First-principles data

* CsRbNa₂S₂ [P4mm, tetragonal], V_Na⁰, cell size N_atoms = 48: HSE06 (remark: doubtful) net spin moment of the cell 1 μB
* MnS₂, sheet: LDA work function 6.1 eV
* H₃CdSI₃ [P1, triclinic]: HISS calculated band gap 3.7 eV
* AgP₃O₈ [C2/m, monoclinic], (110) slab, 8.2 Å slab: mBEEF electron affinity 3.1 eV
* Y₂PtSi [P2₁/m, monoclinic], (001) slab, 7.3 Å slab: HSEsol+SOC (remark: doubtful: it includes the strain energy of another functional's geometry) surface energy 1.4 J/m2
* TiNb14Al [P4/mmm], neutral Nb vacancy (site 3 of 5), 32-atom cell: rev-vdW-DF2 density of states within about 0.4 eV of the Fermi level 1.231 states/eV per atom
* SbTe [P-3m1], Li substituting for Sb (site 2 of 3), 16.7% Li: rVV10 calculated gap between filled and empty levels 0.000 eV
* B2 NpTe, (110) slab, 7.8 Å slab: PBEsol net magnetic moment 2.5 μB/atom
* alpha-Mg₂C₃, Fe_Mg, 1/16 substitution: LDA net spin moment of the cell 4 μB, largest spin moment on one atom 3.082 μB
* Ba₂Au₆AgZn [C2/m, monoclinic], (010) slab, 10.3 Å slab: r2SCAN density of states within about 0.2 eV of the Fermi level 0.402 states/eV per atom
* Y₅CuGa₄ [P4/mmm, tetragonal], (110) slab, 7.4 Å slab: HISS calculated band gap 0.0 eV
* ordered Zr₀.₇₅Ti₀.₂₅N [P-1, triclinic]: HISS density of states within about 0.4 eV of the Fermi level 0.315 states/eV per atom